First-principles data

* clean (110) surface of tantalum, C atom (bonded to H and 2 C, and to 2 Ta of the surface; C-C 1.50 Å, C-surface Ta 2.37 to 2.45 Å) of intact adsorbed pyridine, adsorbate coverage of 0.81 per nm²: r2SCAN+rVV10 bond length C-H 1.09 Å, height above the adsorbate-free surface's top heavy atom 1.9 Å
* a-Al2O3/(-201) β-Ga2O3 heterostructure, O atom (bonded to 3 Al at 1.80 to 1.88 Å; 2.5 Å from the defect's centre; 1.9 Å into the amorphous Al2O3 from the interface) at an O vacancy (charge 0; 1.0 Å into the amorphous Al2O3 from the interface) in a stack: HSE06 (remark: one small model of the interface; the glass has partly ordered) intrinsic-atomic-orbital (IAO) charge of O (ground state) -0.90 e
* monoclinic HfO2 (P21/c), Sc on Hf's site next to Ta on Hf's site, in its lowest form at each charge: HSE06 (remark: the supercell may bias an open shell's anisotropy; not checked against measurements) lowest principal value of the elastic dipole (positive if it expands the crystal) (charge -1, Fermi level at the valence band top) -5.1 eV, middle principal value of the elastic dipole (positive if it expands the crystal) (charge -1, Fermi level at the valence band top) -3.6 eV, highest principal value of the elastic dipole (positive if it expands the crystal) (charge -1, Fermi level at the valence band top) 1.4 eV
* a Ga vacancy near the interface of SiO2 on GaN(1-100), 3.4 Å into the GaN from interface 2, at a site bonded to 4 N, Fermi level at the VBM of GaN, against α-Ga: HSE06 (remark: one site in one model; the defect moves or rebonds away from this site; not converged with the cell's size; a hybrid's energy for a metal is a doubtful reference; not checked against measurements) formation energy (charge +4) 5.00 eV
* MoP (P-6m2), suspended (10-10)-oriented film, 0.84 nm in thickness,, non-symmetric slab, 6 layers of atoms, phosphorus-terminated upper face decorated with ordered oxygen adatoms at an areal density of 9.7 nm⁻²: r2SCAN (remark: this method missed its lab check on elements' work functions) work function (mean of the top and bottom faces) 5.56 eV
* rhenium grain-boundary diffusion along the CSL Σ5 (310)[001] symmetric tilt boundary in face-centred cubic iridium: r2SCAN (remark: this method missed its lab check) activation energy including any defect formation (along [001]) 2.69 eV
* alpha-cristobalite SiO2 (101) surface carrying 4.9 × 10¹⁴ single silanols/cm², band of the wag of CH2 bonded to C and Mo (mixed with the rock of CH3 bonded to C; one mode per cell) at the reacting site after the step O-MoCl4* + BEt3 → O-MoEtCl3* + BEt2Cl (earlier: MoCl5 binds at O-H and loses Cl as HCl), cell area 1.6 nm²: r2SCAN+rVV10 (remark: the product may have lower forms) share of the named motion in the band 59 %
* Langmuir–Hinshelwood step SiH4* + Cl* → SiH3* + HCl* on Cl-precovered (9.2 Cl per nm²), Si-terminated TaSi2(10-12), surface cell area 1.53 nm²: harmonic transition-state theory on optB88-vdW//rev-vdW-DF2 (remark: the same calculation in rev-vdW-DF2 missed its lab check on clean surfaces' barriers; the surface itself rearranges; the layer rearranges into a higher form than its reference, and a lower one may exist; the layer has a lower arrangement that the search missed; the barrier may be too high, as the path starts above the reactants' lowest state; may include a further rebuilding of the surface; the layer is metastable; only an estimate, as no saddle converged) log10 of the backward rate constant in s⁻¹ (300 °C, per site at unit coverages) -14.3
* bare Cu(111) slab, one impact of a neutral 50 eV Ar atom, incident axis tilted 30° from the surface normal, two top-layer Cu atoms 0.44 and 1.77 Å off axis, slab T = 0 K: RPBE on r2SCAN geometries (remark: not checked against measurements; one trajectory, not a mean) lasting energy change (of the relaxed slab and whatever left it, at rest, over the untouched slab and the free projectile) 1.32 eV
* N vacancy in the interfacial region of pseudomorphic Al0.5Ga0.5N on GaN(0001), in GaN, 1.6 Å from interface 1 (GaN (0001), Ga face, against Al0.5Ga0.5N), 4 Ga neighbours: TASK (remark: one site in one model; the same calculation in HSE06 missed its lab check) effective correlation energy U (charge +2) -0.15 eV, effective correlation energy U (charge +1) 2.83 eV, effective correlation energy U (charge 0) 0.04 eV
* an O vacancy with added H near the interface of amorphous Al2O3 on bixbyite In2O3(001), 0.0 Å into the amorphous Al2O3 from interface 2: r2SCAN (remark: one site in one model; shallow levels aren't counted; the passivant doesn't stay bonded at the defect; includes a wider rearrangement of the stack; its depth differs with its charge) stable charge with the Fermi level at the VBM of bixbyite In2O3 3 e, stable charge with the Fermi level at the CBM of bixbyite In2O3 1 e
* amorphous InGaZnO4 surface model (OH coverage = 6.9 nm⁻²), band of the bend of OH bonded to two Zn (one mode per cell) at the reacting site after the step O-H* + WF6 → O-WF5* + HF, cell area 1.2 nm²: rev-vdW-DF2 (remark: not checked against measurements; one small patch, and a learned potential made the glass; the product may have lower forms) infrared intensity (per cell, field normal to the surface) 1.4 km/mol